DFT results

Task: estimate the DFT-PBEsol result for Ga6As5Sb (P3m1).
Answer: arithmetic mean of the Voigt and Reuss shear moduli 37.92 GPa, Hill Young's modulus E_H 95.07 GPa, c11 118.5 GPa, c12 43.53 GPa, c13 28.50 GPa and c33 141.0 GPa

Task: estimate the PET-OMat-S (machine-learned potential) result for the thallium nickel fluoride TlNiF6 (R-3).
Answer: arithmetic mean of the Voigt and Reuss shear moduli 23.77 GPa, Hill Young's modulus E_H 56.82 GPa, c11 59.50 GPa, c12 -2.21 GPa, c13 28.57 GPa and c33 72.93 GPa

Q: What does PET-MAD-S 1.6+D3(BJ) (machine-learned potential) give for CsRb2InI6 (R3)?
A: The arithmetic mean of the Voigt and Reuss shear moduli is 3.89 GPa, the Hill Young's modulus E_H is 10.44 GPa, the c11 is 20.97 GPa, the c12 is 11.51 GPa, the c13 is 8.48 GPa and the c33 is 10.51 GPa.

Q: What does DFT-PBEsol give for Mg2Zn3S4Te (R3m)?
A: The arithmetic mean of the Voigt and Reuss shear moduli is 17.28 GPa, the Hill Young's modulus E_H is 47.34 GPa, the c11 is 94.41 GPa, the c12 is 45.28 GPa, the c13 is 37.51 GPa and the c33 is 117.8 GPa.